Calculated properties

| crystal | space group | case | method | remark | result |
|---|---|---|---|---|---|
| cubic (zinc-blende) ZnS(110) with H2S adsorbed two-thirds molecularly and one-third dissociatively as SH and H, at one molecule per surface Zn site | - | band of the S-H stretch of hydrogen-bonded SH2 bonded to Zn (one mode per cell) at the reacting site before the step S-H* + SiMe3(NMe2) → S-SiMe3* + HNMe2, in-plane cell area of 1.2 nm² | rev-vdW-DF2 | - | mean length of the stretching bonds 1.391 Å |
| sapphire (aluminum oxide) | - | Si_Al–Zr_Al complex, charge +1, spin 1/2, about C1 symmetry, nucleus: O with 4 Al at 1.89 to 1.99 Å, 3.05 Å from the atom with the most spin | HSE06 | this charge is never the stable one | net p spin on the atom (in its PAW sphere) 0.004 electrons |
| Sn_5 on clean ZrN(100) | - | lowest in energy among the heaped or upright isomers | r2SCAN+rVV10 | - | shortest Sn-Sn distance within the cluster 2.82 Å; shortest distance to a surface N atom 2.26 Å; net Bader charge on the cluster -1.09 e; net Hirshfeld spin moment on the cluster 0.0 μB; adhesion energy against the free cluster frozen in this shape (positive if bound) 9.40 eV |
| iodine-doped SnO2 (P42/mnm) with [I_O] = 5.7×10²⁰ cm⁻³ (1.04% of that sublattice) | - | neutral-dopant supercell, cell held at the pristine r2SCAN lattice, mirror-only site symmetry, spin-orbit coupling omitted | LAK on r2SCAN geometries | not checked against measurements; another form is close in energy, and other methods may prefer it | number of free electrons per dopant 1 |
| reaction Mo((CH3)3CN)2Cl2* → Mo((CH3)3CN)Cl2* + (CH3)3CN* on Mo(110) precovered with 24.0 B per nm² | - | in-plane cell area 1.75 nm² | rev-vdW-DF2 | the barrier may be far too high, as the path may not begin at the reactant's lowest pose; the search may have missed a lower arrangement of the layer | Mo-N distance in the transition state (breaking bond) 3.23 Å; magnitude of the transition state's imaginary frequency (rigid slab) 127 cm-1; net Bader charge on the adsorbate in the transition state -0.52 e; zero-point correction to the forward barrier -0.12 eV |
| MgAl2O4 spinel | Fd-3m | interstitial Ti | r2SCAN | the spin is unsure; a lower state may be missing | local moment on the Ti atom (charge +2, in its PAW sphere) 1.65 μB; local moment on the Ti atom (charge +1, in its PAW sphere) 2.29 μB; local moment on the Ti atom (charge 0, in its PAW sphere) 1.47 μB |
| gaseous SiMe2Ph | - | name: dimethyl(phenyl)silicon | binary-encounter-Bethe (BEB) theory on G0W0 levels//ωB97X-D3(BJ) | not checked against measurements | total electron-impact ionization cross section at 50 eV 23.7 Å²; total electron-impact ionization cross section at 70 eV 24.5 Å²; total electron-impact ionization cross section at 100 eV 23.4 Å²; total electron-impact ionization cross section at 200 eV 18.1 Å²; total electron-impact ionization cross section at 500 eV 10.4 Å²; total electron-impact ionization cross section at 1000 eV 6.26 Å² |
| NH2/NH-terminated β-Si3N4(10-10) (4.5 NH2/nm², 4.5 NH/nm²) | - | etch step (*N)2SiF2 + H2O(g) → (*N)SiF2(OH) + *NH (H2O breaking the Si-N back bond; once the site has reacted with 1 HF), simulation cell of 1.32 nm² | HSE06-D3(BJ)//r2SCAN+rVV10 | not checked against measurements | adsorption energy before reaction (negative if bound) -0.68 eV; reaction energy (from the separated reactants to the product) -0.37 eV |
| bare monoclinic ZrO2(-111) | - | ordered monolayer of the alcohol C4H10O (R-OH → RO* + H*, R = butyl, H* on a surface anion), 2.25 molecules per nm², 1 per cell | rev-vdW-DF2 | this kind of calculation missed its lab check; such changes were mostly too negative | change in work function on coating (the step in the vacuum level, with no band bending) -0.81 eV |
| wet-chemical step in which aqueous HF2⁻ breaks the Si-Br bond on post-halogen-etch silicon (modeled as the cluster Si(SiH3)3-Br) | - | 6 additional explicit water molecules, 1 M etchant, associative mechanism | r2SCAN-D4/SMD//B3LYP-D4 | this method missed its lab check; the change with temperature is unreliable | log10 of the Eyring rate per bond in s⁻¹ (80 °C, 1 mol/L of etchant) 7.3 |
| gas-phase dissociative electron attachment e⁻ + NbCl5(NCMe) → NbCl5⁻ + MeCN | - | NCMe: acetonitrile | ωB97M-V//ωB97X-D3(BJ) | not checked against measurements | thermochemical threshold energy at 0 K -2.67 eV |
| hydroxyl-terminated hexagonal La2O3(0001) with a surface OH density of 10.0 nm⁻² | - | reaction O-H* + O-ZrCl3* → (O)2ZrCl2* + HCl (later ligand exchange; following O-H* + ZrCl4 → O-ZrCl3* + HCl; the grafted Zr is bonded to one O and two OH of the surface), A = 1.20 nm² per surface cell | r2SCAN+rVV10 | not checked against measurements; may be largely strain; other bonds change too | reaction energy (to the separated products) 2.41 eV; reaction energy (to the adsorbed products, before desorption) 1.50 eV; desorption energy of the gaseous product 0.91 eV |
| amorphous Y2Si2O7 | - | reaction Si-O + HF → Si-F + H-O of one molecule with one Si-O bond, at one 1.58 Å bond picked for a low transition state, with the attacked Si bonded to 4 O, and the leaving O to 1 Si and 2 Y at angles of 99° and 158° to the bond, in the product | r2SCAN+rVV10 | a learned potential made the glass; other bonds change too; the molecule splits at another bond first; the attacked bond doesn't fully break | Bader charge of the attacked Si 3.22 e; Bader charge of the leaving O -1.50 e; Bader charge of the molecule's F -0.86 e; Bader charge of the transferred H 0.67 e |
| Mo(110)/amorphous Al2O3/Mo(110) with an excess of 6.2 O atoms nm⁻² | - | added Si atom (bonded to 8 Mo at 2.50 to 2.96 Å; 0.3 Å into the electrode from the electrode's outer plane) at Si on Mo's site (0.3 Å into the electrode from the electrode's outer plane) in a stack | r2SCAN | one small model of the interface; the stack has a lower, rebuilt form | Bader charge of Si (ground state) -0.35 e |
| HfZrO4 | Pc | Rh on Hf's site, polar orthorhombic phase, Hf and Zr in alternate (001) planes, charge -2, spin 1/2, about C1 symmetry, nucleus: O with 1 Hf at 2.13 Å, 1 Rh at 2.13 Å and 2 Zr at 2.15 to 2.22 Å, 2.13 Å from the atom with the most spin | HSE06 | - | isotropic ¹⁷O hyperfine coupling a -10.3 MHz; axial ¹⁷O hyperfine coupling b (A∥ = a + 2b) -1.66 MHz; quadrupole coupling eQVzz/h of ¹⁷O -1.83 MHz; field-gradient asymmetry η 0.34; net spin on the atom (in its Voronoi cell) 0.005 electrons; net s spin on the atom (in its PAW sphere) 0.001 electrons |
| monoclinic hafnia | P21/c, no. 14 | Ba_Hf–Cu_i complex, charge +1, spin 1, about C1 symmetry, nucleus: O with 1 Cu at 1.93 Å and 3 Hf at 2.11 to 2.22 Å, 1.93 Å from the atom with the most spin | r2SCAN on HSE06 geometries | - | quadrupole coupling eQVzz/h of ¹⁷O -3.45 MHz; net spin on the atom (in its Voronoi cell) 0.105 electrons |
| VO(C2H3O2)(H2O)4⁺ (aq) | - | octahedral, doublet, ligand bound by 1 carboxyl O; ligand, in any protonation state: acetate | B3LYP-D4/C-PCM with 12 explicit outer waters | - | mean bond length from V to the ligand's carboxyl O 2.002 Å; mean bond length from V to oxo 1.592 Å; mean bond length from V to water 2.091 Å; number of hydrogen bonds donated to the outer waters 7; number of hydrogen bonds accepted from the outer waters 3 |
| a single Ta adatom on bare CoSi2(111), ending in a Si-Co-Si trilayer | - | - | transition-state theory on RPBE with r2SCAN+rVV10's prefactor | the same calculation in r2SCAN+rVV10 missed its lab check on barriers | rate per path of hopping in the easiest direction (25 °C) 1.8e-27 s⁻¹; rate per path of hopping in the easiest direction (100 °C) 1.5e-19 s⁻¹; rate per path of hopping in the easiest direction (250 °C) 1.6e-10 s⁻¹; rate per path of hopping in the easiest direction (400 °C) 1.7e-05 s⁻¹ |
| Rh(CH2CHCHCH2)Cp adsorbed on Rh(111) precovered with 7.6 CO per nm² | - | 1.57 nm² cell | r2SCAN+rVV10//rev-vdW-DF2 | the same calculation in rev-vdW-DF2 missed its lab check on clean surfaces; the slab's lower magnetic state isn't used | formation energy (against Rh(CH2CHCHCH2)Cp(g)) -3.16 eV; change in adsorption energy from the clean surface (positive if weaker) 0.13 eV |
| cuprite (copper(I) oxide) | - | Cl_O–V_O complex, ground-state structure at each charge state q | HSE06 | the supercell may bias an open shell's anisotropy; a charge isn't stable at this strain; not checked against measurements | transition level above the valence band top at a hydrostatic volume change of -1.5% (+1/0) 1.411 eV; transition level above the valence band top at a hydrostatic volume change of +1.5% (+1/0) 1.618 eV; transition level above the valence band top at -2% biaxial strain in the (001) plane in the most favourable orientation (+1/0) 1.394 eV; transition level above the valence band top at +2% biaxial strain in the (001) plane in the most favourable orientation (+1/0) 1.454 eV; transition level above the valence band top at -1% strain under uniaxial stress along [110] in the most favourable orientation (+1/0) 1.452 eV; transition level above the valence band top at +1% strain under uniaxial stress along [110] in the most favourable orientation (+1/0) 1.468 eV |
| the reaction CH3OH* → CH3O* + H* on Ru(10-15) precovered with 1.8 acac per nm² | - | 1.69 nm² cell, acac: acetylacetonate | harmonic transition-state theory on optB88-vdW//rev-vdW-DF2 | the same calculation in rev-vdW-DF2 missed its lab check on clean surfaces' barriers; the barrier may be too high, as the path starts above the reactants' lowest state; any barrier to entering the layer is left out | log10 of the reaction probability per collision from the gas (300 °C, if the layer doesn't block it) -0.2 |
| amorphous InGaZnO_x (In/Ga/Zn molar ratio 1/1/2) | - | Ga atom (bonded to 4 O; 3.43 Å from the defect) at an O vacancy (charge +2; the missing O was bonded to 4 In; nearest metals In at 2.3 Å, In at 2.4 Å, In at 2.4 Å, Zn at 2.8 Å and In at 3.3 Å) | LAK on r2SCAN geometries | such values missed their lab check; a learned potential made the glass; includes a lasting rearrangement of the glass; the sign means little, as η is near 1 | quadrupole coupling C_Q of ⁷¹Ga -21.7 MHz |
| zinc orthostannate (Zn2SnO4) | P4122, no. 91 | point defect Ir_Sn | HSE06 | - | highest stable charge 2 e; lowest stable charge -1 e |
| N in an interstitial site at the commensurate IrAl(110)/low-quartz SiO2(0001) interface with O termination on the SiO2 side | - | interfacial solute density of one atom per 1.27 nm², 10:6 surface cells in coincidence at 0°, SiO2 side strained by 1.4% and -0.6% | PBEsol | the same calculation in r2SCAN missed its lab check; an idealized interface, with no sites tried inside the SiO2; the partner has distorted; the conductor would break within itself first; the fracture surfaces are metastable; the bare oxygen-rich face may have a lower form | Rice-Wang change in the work of separation per solute atom (negative if embrittling) (solute on the IrAl fracture surface) -0.72 eV |
| gas-phase silylation Ni(dmap)2 + Si2H6 → Ni(SiH3)(dmap) + SiH3OCH(CH2N(CH3)2)(CH3) | - | dmap: 1-dimethylamino-2-propoxide | transition-state theory with Eckart tunneling on ωB97M-V//ωB97X-D3(BJ) | not checked against measurements; part of the path wasn't followed, so the barrier may be higher; needs a change of spin, so may be far slower; another path, which needs no crossing of spins, may set the rate | log10 of the rate constant in cm³ molecule⁻¹ s⁻¹ (100 °C, triplet path, high-pressure limit) -18.2; log10 of the rate constant in cm³ molecule⁻¹ s⁻¹ (200 °C, triplet path, high-pressure limit) -17.5; log10 of the rate constant in cm³ molecule⁻¹ s⁻¹ (300 °C, triplet path, high-pressure limit) -17.0; log10 of the rate constant in cm³ molecule⁻¹ s⁻¹ (400 °C, triplet path, high-pressure limit) -16.6 |
| SiO2(101) (α-cristobalite, 4.9 single silanols/nm²) | - | band of the O-H stretch of OH bonded to Si (one mode per cell) at the reacting site before the step O-Ru(C5H5)* + HCOOH → O-Ru(O2CH)* + CpH (earlier: RuCp2 binds at O-H and loses Cp as CpH), in-plane cell area of 1.6 nm² | PBEsol | not checked against measurements; rough, from few k-points | infrared intensity (per cell, summed over both in-plane directions) 360 km/mol |
| adsorbate-free Si(001)-(2x1) | - | band of the Si-H stretch of SiH bonded to Ge and two Si (one mode per cell) at the reacting site after the step SiHCl3(g) → SiCl3* + H* (at the two atoms of one dimer (bare Si and bare Ge)), in-plane cell area of 2.4 nm² | r2SCAN+rVV10 | the product may have lower forms | mean length of the stretching bonds 1.491 Å; Cartesian force constant between the bond's two atoms (along the bond) 16.3 eV/Å² |
| gas-phase adduct of W(OH)2F4 with H2O preceding protonolysis to W(OH)3F3 and HF | - | singlet state | r2SCAN-D4//ωB97X-D3(BJ) | not checked against measurements | enthalpy at 298 K relative to the separated reactants -47.5 kJ/mol |
| reaction Mo(N(CH3)2)3* → Mo(N(CH3)2)2* + N(CH3)2* on Mo/Si-terminated tetragonal MoSi2(110) | - | - | rev-vdW-DF2 | this method puts whole depositions too far uphill | reaction energy (each species adsorbed separately) 0.12 eV |
| amorphous phase of SrTiO3 | - | reaction Ti-O + HCl → Ti-Cl + H-O of one molecule with one Ti-O bond, at one 1.78 Å bond picked for a low product, with the attacked Ti bonded to 4 O, and the leaving O to 1 Ti and 3 Sr at angles of 91°, 107° and 148° to the bond, in the product | r2SCAN+rVV10 | a learned potential made the glass; other bonds change too; the molecule falls apart with no barrier; the attacked bond doesn't fully break | Bader charge of the attacked Ti 2.15 e; Bader charge of the leaving O -1.34 e; Bader charge of the molecule's Cl -0.79 e; Bader charge of the transferred H 0.63 e |
| (0001)-oriented wurtzite ZnO between short-circuited tantalum-terminated TaC(111) electrodes | - | 8 cation planes thick, rock-salt TaC strained to fit the film, single domain, planes counted from the interface that the polarization points away from | r2SCAN+rVV10 | not checked against measurements; an interface reacted | mean cation Bader charge in cation plane 1 1.25 e; mean cation Bader charge in cation plane 2 1.25 e; mean cation Bader charge in cation plane 3 1.26 e; mean cation Bader charge in cation plane 4 1.26 e; mean cation Bader charge in cation plane 5 1.26 e; mean cation Bader charge in cation plane 6 1.27 e |
| amorphous InGaZnO_x (In/Ga/Zn molar ratio 1/4/1) | - | In atom (bonded to 6 O; 3.95 Å from the defect) at an O vacancy with one H 3.1 Å away (charge -1; as H on metal; the missing O was bonded to 3 Ga; the metals nearest to the vacant site are Ga at 1.6 Å, Ga at 2.3 Å, Ga at 2.6 Å, Ga at 3.0 Å and Zn at 3.2 Å) | HSE06 on r2SCAN geometries | such values missed their lab check, which had only other elements; a learned potential made the glass; it may ionize in a larger cell; metals trap two of the electrons, and in HSE06 such forms are almost never as stable as charge +1; includes a lasting rearrangement of the glass | quadrupole coupling C_Q of ¹¹⁵In 346 MHz |